{"compound": "gas-phase dissociation BCl2(hfac)⁻ → BCl(hfac)⁻ + Cl", "system": "hfac: hexafluoroacetylacetonato", "method": "ωB97M-V//ωB97X-D3(BJ)", "remark": "not checked against measurements", "dissociation energy (T = 0 K) [eV]": 3.49}
{"compound": "Hf0.5Zr0.5O2 in the antipolar Pbca structure, dual-substituted on the cation sublattice with 6.25% Y and 3.12% W", "system": "fully relaxed, single Zr15Hf14Y2WO64 SQS", "method": "r2SCAN+rVV10", "effective coordination number (ECN) of Y": 6.9, "mean bond distance of Y to its bonded neighbours [angstrom]": 2.265, "effective coordination number (ECN) of Hf": 6.8, "mean bond distance of Hf to its bonded neighbours [angstrom]": 2.135, "effective coordination number (ECN) of Zr": 6.8, "mean bond distance of Zr to its bonded neighbours [angstrom]": 2.147}
{"compound": "Ru(0001) with a (2×2) O adlayer at quarter-monolayer coverage in hcp hollows", "system": "band of the rock of CH3 bonded to three Ru (the lower in wavenumber of 2 such; one mode per cell) at the reacting site after the step AlMe3 → AlMe2* + Me*, simulation cell of 1.0 nm²", "method": "r2SCAN+rVV10", "remark": "such values missed their lab check in r2SCAN+rVV10; the product may have lower forms", "harm. freq. [cm⁻¹]": 604, "harmonic vibrational frequency upon H-to-D isotopic substitution [cm⁻¹]": 433}
{"compound": "adlayer of NO on Al-terminated D023-ZrAl3(110)", "system": "A = 1.47 nm²", "method": "r2SCAN+rVV10//rev-vdW-DF2", "remark": "not checked against measurements; the surface itself rearranges; at best metastable in rev-vdW-DF2; lies above a mixture of thinner and denser layers in rev-vdW-DF2", "ΔE_ads per adsorbate (mean, 6.8 nm^-2, negative = exothermic) [eV]": -2.59}
{"compound": "H-terminated Si(111) with 7.8 H per nm² replaced by F", "system": "one impact of a neutral 25 eV Ar atom, normal incidence, aimed 0.1 Å from the highest Si atom, on a line passing 0.10 Å from an F 1.6 Å above the top and 0.10 Å from an Si at the top, slab at 0 K, at the moment of greatest force on the projectile", "method": "r2SCAN", "remark": "not checked against measurements; one trajectory, not a mean", "potential energy change ΔE_pot from the resting slab and far-off projectile [eV]": 12.26}
{"compound": "amorphous phase of GeSe2", "system": "one NH3 molecule", "method": "rev-vdW-DF2 on r2SCAN+rVV10 geometries", "remark": "not checked against measurements; a learned potential made the glass; in some cells a lower path may be missing, or counted from a lower form of the glass, or the top is approximate, as no saddle converged, or one of the path's saddles is unconfirmed, so the barrier may be too low", "median migration energy E_m of 5 model cells (deepest site to the peak of the lowest-barrier path across the glass) [eV]": 0.93}
{"compound": "single O2 molecule in an interstitial position in amorphous 1:5 Ga-Zn oxide", "system": "mean over sites beside voids", "method": "HISS + transition-state theory with r2SCAN prefactors", "remark": "a learned potential made the glass; not checked against measurements; it may sooner change its charge at most sites; a lower hop is often missed; one hop doesn't show how mobile it is", "log10(Γ/s⁻¹) for O2 site-to-site hopping via the lowest barrier, q = 0, T = 100 °C": -12.2, "log10(Γ/s⁻¹) for O2 site-to-site hopping via the lowest barrier, q = 0, T = 250 °C": -5.1, "log10(Γ/s⁻¹) for O2 site-to-site hopping via the lowest barrier, q = 0, T = 400 °C": -1.2}
{"compound": "C on Si's site near the interface of Al2O3 on 4H-SiC(0001)", "system": "0.6 Å into the 4H-SiC from interface 2, the C face, (000-1), of 4H-SiC against Al2O3, at a site bonded to 4 C", "method": "HSE06", "remark": "one site in one model", "total spin magnetic moment (q = -1) [μB]": 1, "shortest bond length of the C atom, to C, charge state -1 [angstrom]": 1.583, "net atomic charge on the C atom from IAO population analysis, charge state -1 [e]": 0.10, "max. Hirshfeld spin per atom (C, q = -1) [μB]": 0.62}
{"compound": "In2O3 (amorphous)", "system": "In atom (bonded to 6 O; 3.37 Å from the defect) at interstitial H (charge +1; as a hydroxyl; nearest metals In at 2.5 Å, In at 2.6 Å, In at 2.6 Å, In at 3.0 Å and In at 3.4 Å)", "method": "r2SCAN", "remark": "not checked against measurements; a learned potential made the glass; without the cell's charged background, about 0.2 eV higher per unit of positive charge; with the core hole its sign may differ", "In 1s binding energy shift in the initial-state approximation, relative to the In mean in the pristine film [eV]": -0.21, "initial-state ΔBE(In 1s) vs. the same atom without the defect [eV]": 0.04}
{"compound": "AlSc", "space_group": "#221", "system": "solute Sn atoms, element-rich limits at μ_i = μ_i(pure element) or where a vacancy formation energy reaches zero, other compounds neglected", "method": "PBEsol on r2SCAN geometries", "remark": "the same calculation in r2SCAN missed its lab check; may not be converged with the cell's size; this route is in doubt", "Q (V_Sc mechanism, equilibrium, Sc-rich, from the most stable site) [eV]": 4.60, "activation energy for Sc-vacancy-mediated diffusion at equilibrium under Al-rich conditions, referenced to the most stable site [eV]": 1.80}
{"compound": "T-phase (P42/nmc) ZrO2 (110) film with 2 layers of metal ions and vacuum on both sides", "system": "indexing cell: 3.6 × 3.6 × 5.2 Å, in-plane lattice: relaxed, reference area: as cut, surfaces: bare", "method": "r2SCAN+rVV10", "remark": "not checked against measurements; the film left that phase as it relaxed, and what it became depends on the search", "mean QTAIM charge of the cations in cation plane 1 from the surface (top and bottom averaged) [e]": 2.61}
{"compound": "the aqueous cleavage of the Si-C bond of SiF3-CH2Cl (a cluster model of a low-k film, as made or after a plasma) by OH⁻", "system": "3 further explicit waters, etchant at 1 mol/L, associative path", "method": "r2SCAN-D4/SMD//B3LYP-D4", "remark": "this method missed its lab check; the change with temperature is unreliable", "base-10 logarithm of the per-bond Eyring rate in s⁻¹ at 80 °C and an etchant concentration of 1 mol L⁻¹": -3.8}
{"compound": "α-cristobalite SiO2(101) with 4.9 single silanols per nm²", "system": "reaction O-Al(iBu)2* + NH3 → O-Al(iBu)(NH2)* + isobutane (co-reactant's ligand exchange; following O-H* + Al(iBu)3 → O-Al(iBu)2* + isobutane; the grafted Al is bonded to one O and one OH of the surface), 1.63 nm² cell", "method": "r2SCAN+rVV10", "lower bound on the imaginary frequency of the transition state [cm⁻¹]": 946}
{"compound": "FeSi-type RuSi", "space_group": "P213", "system": "interstitial Ag, in the growth that favours it most, with chemical potentials relative to the elements of 0 eV for Ag", "method": "r2SCAN with HSE06 band edges", "remark": "an unsure finite-size correction; a lower state may be missing; not checked against measurements", "formation energy in the 0 charge state with the Fermi level at the valence band maximum [eV]": 7.01, "formation energy in the -1 charge state with the Fermi level at the valence band maximum [eV]": 7.51}
{"compound": "Si_i in amorphous Cu50Zr50", "system": "largest interstitial voids as initial sites, relaxed, arithmetic mean over sites", "method": "r2SCAN", "remark": "not checked against measurements; a learned potential made the glass", "heat of solution relative to bulk Si [eV]": -1.17, "E_sol at the saddle point of the easiest hop, referenced to bulk Si [eV]": -0.27}
{"compound": "Al7BN8", "space_group": "#8", "system": "interstitial Si, atomically ordered alloy", "method": "r2SCAN with HSE06 band edges", "remark": "a lower state may be missing; the guest may have taken a host atom's site", "highest thermodynamically stable charge state [e]": 4}